Calculated properties

Within rev-vdW-DF2, the splitting of adsorbed TaNCl2 into adsorbed TaNCl and one chlorine adatom on the nitrogen-terminated (10-11) plane of epsilon-phase TaN (remark: this method missed its lab check; no saddle, as the path falls straight to the products) is found to have a peak energy of the proposed reaction pathway with respect to the adsorbed reactant of 0.35 eV.
Within r2SCAN + T-matrix, Sn on Al's site in α-Al2O3 in R-3c (charge -1) (remark: not checked against measurements; the defect's scattering is probably a little low; a weak resonance can come from the cell's size) is found to have a resonant frequency of phonon–defect scattering of 3.5 THz.
Within HSE06 on r2SCAN+rVV10 geometries, monoclinic HfO2, space group P21/c, doped with aluminum (6.25% of cation sites) and containing 1.56% compensating oxygen vacancies (on a (111) polar-phase template at 0% epitaxial strain, in its own energetically favored orientation, one Hf30Al2O63 quasirandom configuration) (remark: not checked against measurements; the monoclinic phase is strongly distorted) is found to have a calculated electronic band gap (counting any defect levels) of 5.8 eV.
Within r2SCAN+rVV10, the reaction [C5H4N]* + Ru(EtCp)2 → EtCp* + [C5H4N]Ru(EtCp)* (Ru(EtCp)2 = bis(ethylcyclopentadienyl)ruthenium) at a full inhibitor layer of pyridine (bound by pyridine → C5H4N* + ½ H2; 4.7 per nm²) on Cu(111) (clean surface) (1.48 nm² of surface per supercell) (remark: not checked against measurements; from a constrained structure, not a true saddle) is found to have a transition-state energy relative to the separated reactants of 6.29 eV and an activation energy from the adsorbed state of 6.92 eV.
Within TASK, an O vacancy with added H near the interface of amorphous HfO2 on amorphous InGa3Zn2O8 (1.4 Å into the amorphous InGa3Zn2O8 from interface 1) (remark: one site in one model; shallow levels aren't counted; the passivant doesn't stay bonded at the defect; includes a wider rearrangement of the stack; its depth differs with its charge) is found to have a q(E_F = E_VBM), a-InGa3Zn2O8 of 3 e and a defect charge state with the Fermi level at the conduction band edge of amorphous InGa3Zn2O8 of 1 e.
Within scalar-relativistic r2SCAN, a single gas-phase pair of neutral O and Co atoms (energetically most favorable electronic state identified) is found to have an ε_HOMO(R = 0.9 Å) of -4.64 eV, an ε_HOMO(R = 1 Å) of -4.71 eV, an ε_HOMO(R = 1.1 Å) of -4.96 eV, an ε_HOMO(R = 1.2 Å) of -4.83 eV, an ε_HOMO(R = 1.3 Å) of -4.73 eV and an ε_HOMO(R = 1.4 Å) of -5.32 eV.
Within r2SCAN molecular dynamics, the Si PKA in silicon carbide in P6_3mc (polytype 4H, site: one of the inequivalent positions, coordination: 4 C, cell: 192 atoms at 0 K, recoil: ≈3° off a bond axis and toward that neighbor, angle to closest bond direction: 3°, angle to c: 109°, impact parameter: 0.1 Å to C lying 1.9 Å ahead, recoil energy: 22.6 eV, one run) is found to have a PKA displacement at t = 37.84 fs of 0.98 angstrom, a PKA displacement at t = 55.08 fs of 0.60 angstrom, a PKA displacement at t = 83.94 fs of 0.14 angstrom, a PKA displacement at t = 124.76 fs of 0.29 angstrom, a PKA displacement at t = 186.19 fs of 0.22 angstrom and a PKA displacement at t = 276.23 fs of 0.24 angstrom.
Within r2SCAN-D4//ωB97X-D3(BJ), the gas-phase ion-pair formation e⁻ + SnCl2(OMe2) → SnCl(OMe2)⁺ + Cl⁻ + e⁻ (remark: not checked against measurements) is found to have a 0 K thermochemical threshold energy of 6.68 eV.
P1 Pd5 Sn1 in P4/mmm (r²SCAN geometry) was studied in LAK, where its a-axis ρ₀λ figure of merit in the constant-mean-free-path approximation equals 13.5 ×10⁻¹⁶ Ω m², its (ρ₀λ)_c, constant mean free path equals 14.1 ×10⁻¹⁶ Ω m² and its ρ×λ figure of merit (constant mean free path, from the isotropic average of the conductivity tensor) equals 13.7 ×10⁻¹⁶ Ω m².
O atom elimination from PtO3 upon gas-phase electron capture to leave the PtO2⁻ anion was studied in r2SCAN-D4//ωB97X-D3(BJ) (remark: not checked against measurements), where its 0 K thermochemical threshold energy equals 0.38 eV.
a single gas-phase pair of neutral Mg and Ag atoms (lowest state found, referenced to the free atoms) was studied in scalar-relativistic PBE0 (remark: not checked against measurements), where its interaction energy at a separation of 0.5 Å equals 1085.8 eV, its interaction energy at a separation of 0.6 Å equals 617.6 eV, its interaction energy at a separation of 0.7 Å equals 373.6 eV, its interaction energy at a separation of 0.8 Å equals 236.3 eV, its interaction energy at a separation of 0.9 Å equals 153.1 eV and its interaction energy at a separation of 1 Å equals 98.49 eV.
Within a collision-limit estimate on ωB97M-V//PBE0-D3(BJ) with Lindemann falloff, the gas-phase reaction SiCl3OH → SiCl3O + H (remark: not checked against measurements) is found to have an upper bound on the rate constant as log10(k/s⁻¹), 300 °C, 100 Pa N2 of -30.0.
Within HSE06, an O vacancy with added F near the interface of amorphous HfO2 on amorphous InGaZn4O7 (5.4 Å into the amorphous HfO2 from interface 1) (remark: one site in one model; the defect moves or rebonds away from this site; a lower structure may be missing; not checked against measurements) is found to have a binding energy versus interstitial F 4.1 Å into amorphous HfO2, positive if bound, p-type limit with E_F at the a-InGaZn4O7 VBM of -2.97 eV, an E_B, positive when bound, relative to interstitial F 4.1 Å deep in amorphous HfO2, E_F at the centre of the amorphous InGaZn4O7 gap of -0.50 eV and an E_b (positive if bound) vs. interstitial F 4.1 Å into amorphous HfO2, E_F at the conduction band minimum of amorphous InGaZn4O7 of 0.02 eV.
The reaction B-O + NH3 → B-NH2 + H-O of one molecule with one B-O bond in borophosphosilicate glass with three B and two P to 14 Si (modelled as Si28B6P4O75) (mean over 3 typical bonds) was studied in r2SCAN on r2SCAN+rVV10 geometries (remark: barely checked against measurements; the glass is a bond-switching model; probably about 0.2 eV too low, to judge by coupled cluster on molecules; at some sites it includes the molecule's move from another atom, where it may react more easily), where its activation barrier ΔE‡ referenced to the molecule's most stable precursor state at the bond equals 1.72 eV.
Within RPBE//r2SCAN+rVV10, the reaction O-H* + Hf(NEtMe)4 → O-Hf(NEtMe)3* + HNEtMe (first ligand exchange) on hydroxylated α-cristobalite SiO2(101) with 4.9 single silanols per nm² (slab model with a 1.63 nm² lateral cell) (remark: r2SCAN+rVV10 missed its lab check on barriers; a barrierless path may exist; a lower path may exist; other bonds change too) is found to have an E_b,rev referenced to the adsorbed products of 1.24 eV and an overall energy barrier including desorption (largest rise from any state to a later one) of 0.64 eV.
Within rev-vdW-DF2, the reaction 1/2 [Al(N(CH3)2)3]2(g) + IrCp(CO)2(g) → IrAl(s) + CpH(g) + 3 CH3NCH2(g) + 2 CO(g) + H2(g) (remark: this method missed its lab check, putting depositions too far uphill) is found to have a reaction energy (electronic) of 4.61 eV, a ΔG at 200 °C with each gas at 1 bar of -0.04 eV, a ΔG at 300 °C with each gas at 1 bar of -0.88 eV and a ΔG at 400 °C with each gas at 1 bar of -1.72 eV.
The Ti–vacancy pair in silver in Fm-3m (in the energetically most favorable arrangement on its migration route) was studied in PBEsol (remark: a rival form or path lies close; this method missed its lab check), where its diagonal component of the isotropic elastic dipole tensor, P_11 = P_22 = P_33 (positive for lattice expansion) equals -4.2 eV.
An O atom (bonded to 3 Ga; 3.03 Å from the defect) at interstitial H (charge +1; as a hydroxyl; nearest metals Ga at 2.4 Å, Ga at 2.5 Å, Ga at 2.6 Å, Ga at 2.6 Å and Ga at 2.7 Å) in amorphous Ga2O3 was studied in r2SCAN (remark: such values missed their lab check; a learned potential made the glass), where its C_Q (e²qQ/h) of ¹⁷O equals 5.80 MHz and its quadrupolar asymmetry parameter η_Q equals 0.13.
gaseous ZnMe(NSi2H6) (NSi2H6: disilylamido) was studied in PBE0-D3(BJ), where its permanent electric dipole moment equals 1.73 D, its HOMO level equals -7.31 eV, its calculated HOMO/LUMO gap, ΔE_H-L equals 6.55 eV, its ZPVE equals 240.5 kJ/mol, its molar entropy under standard conditions of pressure, 298 K equals 415 J/(mol K) and its harmonic vibrational frequency of the most intense IR band equals 951 1/cm.
Within harmonic transition-state theory on r2SCAN+rVV10//rev-vdW-DF2, *SiIOH → *OH + *SiI on the Si-terminated (110) facet of Mo3Si (remark: the same calculation in rev-vdW-DF2 missed its lab check on barriers) is found to have a log10 k_fwd (s⁻¹) at 200 °C of 6.4, a log10 k_fwd (s⁻¹) at 300 °C of 7.4, a log10 k_fwd (s⁻¹) at 400 °C of 8.1 and a log10 of the backward rate constant in site⁻¹ s⁻¹ at 300 °C and unit coverages of 9.7.
Within DD-PBE0, O_i defect in amorphous In-Ga-Zn oxide, cation ratio In:Ga:Zn = 4:1:1 (O_a–O_b peroxo species when q = 0, r(O_a–In) = 2.12, 2.29 Å, r(O_b–Ga) = 2.07 Å, r(O_b–In) = 2.17, 2.49 Å) (remark: a learned potential made the glass; not checked against measurements, and a related check on crystals missed; a single hole may be bound too weakly; one site in one model; includes a lasting rearrangement of the glass) is found to have a (−1/−2) double acceptor level below the conduction band of 1.45 eV and a (−1/−2) double acceptor level above the valence band of 1.53 eV.
Within optB88-vdW//rev-vdW-DF2, the reaction SiH2Cl* → SiH2* + Cl* on Ni(111) (remark: the same calculation in rev-vdW-DF2 missed its lab check) is found to have an intrinsic activation energy of the surface step, from the adsorbed reactant of 0.22 eV.
Within ωB97M-V//ωB97X-D3(BJ), the gas-phase ligand exchange Ir(acac)(CO)2 + Al(CH3)2Cl → IrCl(CO)2 + Al(acac)(CH3)2 (acac: acetylacetonate) (remark: not checked against measurements) is found to have an enthalpy change from reactants to products at 298 K of -6.0 kJ/mol, a Gibbs free energy change for the reaction at 100 °C and 1 bar of -11.4 kJ/mol, a Gibbs free energy change for the reaction at 200 °C and 1 bar of -13.2 kJ/mol, a Gibbs free energy change for the reaction at 300 °C and 1 bar of -14.9 kJ/mol and a Gibbs free energy change for the reaction at 400 °C and 1 bar of -16.8 kJ/mol.
Within HSE06 (relaxed in HSE06), an O vacancy filled by one H in amorphous In-Ga-Zn oxide, In:Ga:Zn atomic ratio 3:2:1 (mean value over the sites) (remark: a learned potential made the glass; not checked against measurements) is found to have an energy change per H on filling the vacancy from H2 gas (negative if energy is released), charge state 0 when empty and +1 when filled, E_F = E_C of -0.43 eV and an energy change per H on filling the vacancy from H2 gas (negative if energy is released), charge state +2 when empty and +1 when filled, E_F = E_C of -0.29 eV.